Simulation summary

At the r2SCAN+U level, Ni<sub>3</sub>Sn<sub>2</sub>V(PO<sub>4</sub>)<sub>6</sub> (space group R3, #146) shows a net magnetization of 0.1 Bohr magnetons per atom.

According to r2SCAN, V3Zn (space group Cmmm) has a net magnetization of 0.0 Bohr magnetons per atom.

At the r2SCAN level, KCrGeS<sub>3</sub> (space group P2<sub>1</sub>/m, #11) shows a net magnetization of 0.5 Bohr magnetons per atom.

According to r2SCAN+U, CsNp3O9 (space group P-1) has a net magnetization of 0.0 Bohr magnetons per atom.

According to r2SCAN, EuOsRhB<sub>2</sub> (space group F222, #22) has a net magnetization of 1.3 Bohr magnetons per atom.

According to r2SCAN+rVV10, Cs<sub>2</sub>Ce<sub>2</sub>PaS<sub>6</sub> (space group C2/m, #12) has a net magnetization of 0.3 Bohr magnetons per atom.

According to r2SCAN, FeCo<sub>5</sub>Ga<sub>2</sub> (space group I4/mmm, #139) has a net magnetization of 1.4 Bohr magnetons per atom.

At the r2SCAN level, Sr<sub>2</sub>AmRuO<sub>6</sub> (space group P2<sub>1</sub>/c, #14) shows a net magnetization of 0.3 Bohr magnetons per atom.

At the r2SCAN+U level, Na<sub>3</sub>Ag<sub>3</sub>MnCl<sub>8</sub> (space group R-3m, #166) shows a net magnetization of 0.0 Bohr magnetons per atom.

According to r2SCAN, La<sub>3</sub>Al<sub>2</sub>Sn<sub>3</sub> (space group Cmcm, #63) has a net magnetization of 0.1 Bohr magnetons per atom.

At the r2SCAN+U level, cobaltous sulfate (CoSO<sub>4</sub>) (space group I-4, #82) shows a net magnetization of 0.0 Bohr magnetons per atom.

According to r2SCAN, TiFeGe<sub>2</sub> (space group P4/nmm, #129) has a net magnetization of 0.0 Bohr magnetons per atom.

At the r2SCAN+U+rVV10 level, Tl<sub>2</sub>WI<sub>2</sub>Cl<sub>4</sub> (space group C2/m, #12) shows a net magnetization of 0.0 Bohr magnetons per atom.

At the r2SCAN level, Li2SrNpF8 (space group C2) shows a net magnetization of 0.2 Bohr magnetons per atom.

According to r2SCAN+U, RbMnO2 (space group P-1) has a net magnetization of 0.0 Bohr magnetons per atom.

At the r2SCAN+rVV10 level, RbTl2UTe4 (space group P2/m) shows a net magnetization of 0.0 Bohr magnetons per atom.

At the r2SCAN+U level, Ni<sub>5</sub>GeO<sub>4</sub>(BO<sub>3</sub>)<sub>2</sub> (space group Pmc2<sub>1</sub>, #26) shows a net magnetization of 0.1 Bohr magnetons per atom.

According to r2SCAN, ScRh<sub>4</sub>PdGa<sub>2</sub> (space group P4/mmm, #123) has a net magnetization of 0.2 Bohr magnetons per atom.

According to r2SCAN, perovskite YRuO<sub>3</sub> has a net magnetization of 0.0 Bohr magnetons per atom.

At the r2SCAN level, ZrTiCuZn (space group Pma2, #28) shows a net magnetization of 0.3 Bohr magnetons per atom.

At the r2SCAN level, La<sub>2</sub>Nb<sub>2</sub>O<sub>5</sub>S<sub>2</sub> (space group I4/mmm, #139) shows a net magnetization of 0.0 Bohr magnetons per atom.

At the r2SCAN level, Nb<sub>3</sub>Mn<sub>8</sub>In (space group Cm, #8) shows a net magnetization of 0.0 Bohr magnetons per atom.

At the r2SCAN level, TiCo6As4 (space group P-6m2) shows a net magnetization of 0.4 Bohr magnetons per atom.

According to r2SCAN, Co<sub>2</sub>HfGa (space group P4/mmm, #123) has a net magnetization of 0.3 Bohr magnetons per atom. In experiments on Co2HfGa (Fm-3m), the saturation moment per atom is 0.135 μB (at 4.2 or 5 K).